PET-MAD-S 1.6+D3(BJ) (machine-learned potential) gives B<sub>2</sub>NP (space group Pmc2<sub>1</sub>) (remark: without LO-TO splitting) a highest-frequency Γ mode without LO–TO splitting of 952 cm^-1. DFT-PBEsol gives orthorhombic AgCNS ((001) plane strained biaxially by -3%, remaining dimensions unchanged) a calculated direct gap E<sub>g</sub>,dir of 2.154 eV. DD-PBE0 gives Ge2N2O (space group Cmc21) a calculated energy band gap of 5.27 eV. PET-OMat-S (machine-learned potential) gives Zr<sub>2</sub>PdSi<sub>2</sub> (space group Immm) a Hill-averaged shear modulus G<sub>H</sub> of 86.11 GPa, a Young's modulus (Voigt–Reuss–Hill average) of 214.5 GPa, a VRH Poisson's ratio of 0.246, a longitudinal wave velocity of the polycrystalline aggregate of 6.184 km s⁻¹, an aggregate shear-wave velocity V<sub>S</sub> of 3.591 km s⁻¹ and a θ<sub>D</sub> from elastic constants of 459.9 K.